Simulation summary

We ran PBE+D3(BJ) on P_S in 1T-S2Ti (biaxial ε_∥ = +1.5% on (0001), doping level 1/18) and found that its substitution energy is 2.0 eV.
We ran PET-OMat-S (machine-learned potential) on C_Si in orthorhombic PdSi (1-in-16 replacement) and found that its substitution energy is 3.2 eV.
When Zn_Li in BaF3Li (space group Pm-3m, no. 221) (1-in-8 replacement) is calculated with PBE+D4, the substitution energy is 5.7 eV.
We ran PBE on P_Se (site 1 of 2) in 3R-MoSe2 (space group R3m, no. 160) (biaxial ε_∥ = -0.75% on (0001), doping level 1/24) (remark: doubtful: it includes the strain energy of another functional's geometry) and found that its substitution energy is 1.4 eV.
When Ag substituting for Cu (site 1 of 3) in ZrTiCu2 (space group Cm) (1 in 12) is calculated with PBEsol, the substitution energy is 0.4 eV.
When Pb substituting for Al in L12 YAl3 (space group Pm-3m) (1 in 24) is calculated with PET-MAD-S 1.6 (machine-learned potential), the substitution energy is 0.5 eV.
When Sb substituting for Ge in GeBi2Se4 (space group R3m) (1 in 4) is calculated with r2SCAN+rVV10, the substitution energy is 0.2 eV.
When Ta_Hf in CHf2O (space group R-3m, no. 166) (1-in-14 replacement) is calculated with MACE-MPA-0 (machine-learned potential), the substitution energy is 1.4 eV.
When Se_Br in BrPV (space group P63mc, no. 186) (1-in-8 replacement) is calculated with PET-OMat-S (machine-learned potential) (remark: doubtful: it includes the strain energy of another functional's geometry), the substitution energy is 0.2 eV.
When Si_As in AsCdGeP (space group R3m, no. 160) (1-in-7 replacement) is calculated with LDA (remark: doubtful: it includes the strain energy of another functional's geometry), the substitution energy is 0.9 eV.
We ran r²SCAN on As_Si (site 2 of 5) in ordered TiSi0.875Ge0.125 (space group C2/m, no. 12) (1-in-14 replacement) (remark: doubtful: it includes the strain energy of another functional's geometry) and found that its substitution energy is -0.1 eV.
We ran PBEsol on Zn_Ga (site 1 of 6) in As5Ga6P (space group P3m1, no. 156) (1-in-18 replacement) and found that its substitution energy is 0.6 eV.
When Se_P in antifluorite Ir2P (1-in-8 replacement) is calculated with rVV10 (remark: doubtful: it includes the strain energy of another functional's geometry), the substitution energy is 2.8 eV.
We ran MACE-MPA-0 (machine-learned potential) on Al_Ga in BeGaTa3 (space group C2/m, no. 12) (1-in-6 replacement) and found that its substitution energy is 0.2 eV.
We ran PBEsol+D3 on Br substituting for Te (site 1 of 2) in ε-GaTe (space group P-6m2) (1 in 16) (remark: doubtful: it includes the strain energy of another functional's geometry) and found that its substitution energy is 0.1 eV.
When Cs_Rb in bcc Rb (1-in-32 replacement) is calculated with SevenNet-l3i5 (machine-learned potential), the substitution energy is 0.0 eV.
When Pt_Au in AuInTe2 (space group R3m, no. 160) (1-in-7 replacement) is calculated with PBEsol, the substitution energy is 0.0 eV.
We ran AM05 on a vanadium atom occupying a Mo lattice site in MoSi6W2 (space group C222, no. 21) (1-in-4 replacement) (remark: doubtful: it includes the strain energy of another functional's geometry) and found that its substitution energy is -0.3 eV.
When Cl_S (site 2 of 7) in ordered WS1.75Te0.25 (space group P3m1, no. 156) (1-in-21 replacement) is calculated with LDA (remark: doubtful: it includes the strain energy of another functional's geometry), the substitution energy is 1.5 eV.
We ran r²SCAN on As_Te (site 3 of 5) in BeCd2Mg2Te5 (space group Cm, no. 8) (1-in-15 replacement) and found that its substitution energy is 1.8 eV.
When Bi_Te in TeZn (space group F-43m, no. 216) (1-in-16 replacement) is calculated with PBEsol, the substitution energy is 1.8 eV.
When Ca_Na in F2HNa (space group R-3m, no. 166) (1-in-8 replacement) is calculated with PBE, the substitution energy is 0.5 eV.
We ran PET-OMat-S (machine-learned potential) on Sb_Te (site 2 of 4) in ordered W0.25Mo0.75Te2 (space group P-6m2, no. 187) (1-in-24 replacement) (remark: doubtful: it includes the strain energy of another functional's geometry) and found that its substitution energy is 1.0 eV.
We ran PW91 on Ag_Si (site 1 of 2) in ordered Ge0.25Si0.75O2 (space group Immm, no. 71) (1-in-9 replacement) (remark: doubtful: it includes the strain energy of another functional's geometry) and found that its substitution energy is 9.9 eV.
We ran r²SCAN on Zn substituting for Pt in B19 TiPt (space group Pmma) (1 in 16) (remark: doubtful: it includes the strain energy of another functional's geometry) and found that its substitution energy is 1.4 eV.
When P substituting for N (site 6 of 6) in InGaN2 (space group Cm) (1 in 18) is calculated with r²SCAN, the substitution energy is 1.5 eV.
When P_Si in SiTa2 (space group Fm-3m, no. 225) (1-in-8 replacement) is calculated with SevenNet-l3i5 (machine-learned potential), the substitution energy is -1.1 eV.
When Te_Se (next to 3 Cd and 1 Zn) in ordered Cd0.5Zn0.5Se (space group P3m1, no. 156) (1-in-18 replacement) is calculated with PBE+D3 (remark: doubtful: it includes the strain energy of another functional's geometry), the substitution energy is 0.8 eV.
When Br_S in ordered ZnS0.5Se0.5 (space group Pmn21, no. 31) (1-in-8 replacement) is calculated with r²SCAN, the substitution energy is 2.2 eV.
We ran PBEsol on Sb_Cd (site 4 of 5) in ordered CdS0.2Te0.8 (space group Cm, no. 8) (1-in-15 replacement) (remark: doubtful: it includes the strain energy of another functional's geometry) and found that its substitution energy is 2.2 eV.
We ran PET-OMat-S (machine-learned potential) on Ga_Sn in ordered Sn0.125Ge0.875 (space group Pmm2, no. 25) (1-in-4 replacement) and found that its substitution energy is -0.1 eV.
When Cl_O (site 4 of 4) in NbO10TaV2 (space group P4, no. 75) (1-in-20 replacement) is calculated with PBEsol, the substitution energy is 2.1 eV.